Simulation summary

RbBrF6 [R-3m] was studied in GGA-PBEsol, where its lowest optical-branch frequency at the BZ center (negative for an imaginary mode) equals -33.66 cm⁻¹.